First-principles data

Formula & System & Method & Remark & Result \\
\hline
Ir(CH$_{3}$C(O)CHC(CH$_{2}$)O)(CO)$_{2}$/Ir(100) & - & RPBE//rev-vdW-DF2 & the same calculation in rev-vdW-DF2 missed its lab check & formation energy referenced to solid Ir and gas-phase CH$_{4}$, H$_{2}$O and H$_{2}$ 9.22 eV \\
atomic H on CO-precovered Ru(10-15) (8.9 CO/nm²) & cell cross-section 1.35 nm^2 & r2SCAN+rVV10//rev-vdW-DF2 & the same calculation in rev-vdW-DF2 missed its lab check on clean surfaces; the search may have missed a lower arrangement of the layer & ΔE$_{form}$, H$_{2}$(g) reference -0.45 eV; change in adsorption energy relative to the clean surface (positive = weaker binding) 0.31 eV \\
near-interface oxygen interstitial in SiO$_{2}$/Si(001) model 2 & 5.7 Å into the amorphous SiO2 from interface 2, bonded to 1 O + 1 Si at charge 0, bonded to 2 Si at charge -2, Fermi level at the VBM of Si, against O2 molecules & r2SCAN meta-GGA & one site in one model; not checked against measurements & formation energy for a defect charge of 0 1.58 eV; formation energy for a defect charge of -1 2.04 eV; formation energy for a defect charge of -2 2.12 eV \\
Cl on O's site in amorphous InGaZnO4 of low density (5.53 g/cm³) & at an O site originally bonded to Ga at 1.85 Å, Zn at 1.93 Å, In at 2.14 Å, Fermi level at the conduction band minimum, against ½Cl2 and ½O2 & r2SCAN meta-GGA & a learned potential made the glass; not checked against measurements; one site in one model; includes a lasting rearrangement of the glass & energy of formation for charge state +1 0.45 eV \\
H-occupied O vacancy in amorphous In-Si oxide with In:Si = 5:1 & average over sites, Fermi energy at the conduction band bottom, with respect to ½O$_{2}$ and ½H$_{2}$ & r2SCAN meta-GGA & a learned potential made the glass; not checked against measurements; some of its traps are shallow in r2SCAN, and may ionise in a larger cell; at some sites another trap is over 1 eV lower & energy of formation for charge state -1 5.29 eV \\
O_i defect in amorphous In-Ga oxide, cation ratio In:Ga = 1:1 & site hosting a peroxide (O–O) dimer at q = 0, O neighbours In at 2.26, 2.31, 2.41 Å and O neighbours In at 2.16, 2.30 Å, n-type limit with E$_{F}$ at the CBM, O chemical potential from ½O$_{2}$ & HSE06 (relaxed in HSE06) & a learned potential made the glass; not checked against measurements, and a related check on crystals missed; one site in one model & energy of formation for charge state 0 1.05 eV; energy of formation for charge state -2 -1.20 eV \\
adsorbate cyclo[CCCCHCHCH] on a Ti$_{5}$Si$_{3}$(0001) slab with Si and Ti both in the terminating layer & - & r2SCAN+rVV10//rev-vdW-DF2 & the same calculation in rev-vdW-DF2 missed its lab check; run without spin, with rev-vdW-DF2's change with spin added; the program warned about an electronic state & formation energy ΔE$_{f}$ with respect to gaseous CH$_{4}$ and H$_{2}$ 6.29 eV \\
Al(CH3)2 adsorbed on Al/Cu-terminated η2-CuAl(001) (axes b < c < a) & - & rev-vdW-DF2 & this method missed its lab check & reaction energy of formation from solid aluminum, gaseous CH$_{4}$ and gaseous H$_{2}$ 0.48 eV \\
SiHI2 adsorbed on Si-terminated CoSi2(111) precovered with 3.4 (EtCp) per nm² & 1.49 nm² cell & rev-vdW-DF2 & this method missed its lab check on clean surfaces; the layer has a lower arrangement that the search missed & energy of formation from HI(g), SiH$_{4}$(g) and H$_{2}$(g) -1.68 eV \\
adsorbed W atom on the Si-terminated tetragonal WSi$_{2}$(112) surface precovered with 14.5 Si atoms/nm² & cell cross-section 1.24 nm^2 & optB88-vdW//rev-vdW-DF2 & the same calculation in rev-vdW-DF2 missed its lab check on clean surfaces; an adsorbed state may be short-lived; the search may have missed a lower arrangement of the layer & formation energy referenced to solid W 0.88 eV; change in adsorption energy relative to the clean surface (positive = weaker binding) -0.56 eV \\
O vacancy in the vicinity of the a-SiO$_{2}$/a-La$_{2}$O$_{3}$ interface & 4.1 Å into a-La$_{2}$O$_{3}$ from interface 1, 4 La neighbors, E$_{F}$ = E$_{VBM}$(a-La$_{2}$O$_{3}$), O$_{2}$ molecule reference & HISS & one site in one model; not checked against measurements & formation energy for a defect charge of +1 1.69 eV \\
interstitial O near the interface of amorphous HfO2 on amorphous Al2O3 & 1.5 Å into the amorphous Al2O3 from interface 1, bonded to 2 O at charge +2, bonded to 2 Al + 1 Hf at charge -2, Fermi level at the VBM of amorphous HfO2, against O2 molecules & r2SCAN meta-GGA & one site in one model; not checked against measurements & formation energy for a defect charge of +1 0.86 eV; formation energy for a defect charge of 0 0.18 eV \\
interstitial B near the a-Al$_{2}$O$_{3}$/a-InGa$_{3}$Zn$_{2}$O$_{8}$ interface & 1.4 Å into the amorphous InGa3Zn2O8 from interface 2, bonded to 4 O at charge +3, bonded to 1 Ga + 2 O at charge +1, Fermi level at the VBM of amorphous InGa3Zn2O8, against α-rhombohedral B & HSE06 hybrid DFT & one site in one model; includes a wider rearrangement of the stack; not checked against measurements & formation energy for a defect charge of +2 -5.06 eV \\
AlH(CH$_{3}$) on Al/Rh-terminated RhAl(110) with 3.0 preadsorbed PF$_{3}$ per nm² & cell cross-section 1.01 nm^2 & r2SCAN+rVV10//rev-vdW-DF2 & the same calculation in rev-vdW-DF2 missed its lab check on clean surfaces; a bond is so stretched that an adsorbate may be little more than its pieces & reaction energy for formation from Al(s) and CH$_{4}$(g) -1.55 eV; change in adsorption energy relative to the clean surface (positive = weaker binding) 0.01 eV \\
Al(CH$_{3}$)$_{2}$ adsorbed on Al-terminated RuAl(100) precovered with 13.0 F per nm² & cell cross-section 1.07 nm^2 & optB88-vdW//rev-vdW-DF2 & the same calculation in rev-vdW-DF2 missed its lab check on clean surfaces; the surface itself rearranges & reaction energy of formation from solid aluminum, gaseous CH$_{4}$ and gaseous H$_{2}$ -1.33 eV \\
SiH2CH3 adsorbed on Si-terminated IrSi(011) (axes b < a < c) precovered with 2.5 CH2CHCH2 per nm² & cell cross-section 1.57 nm^2 & r2SCAN+rVV10//rev-vdW-DF2 & the same calculation in rev-vdW-DF2 missed its lab check on clean surfaces & energy of formation from CH$_{4}$(g), SiH$_{4}$(g) and H$_{2}$(g) -1.62 eV; change in adsorption energy relative to the clean surface (positive = weaker binding) -0.03 eV \\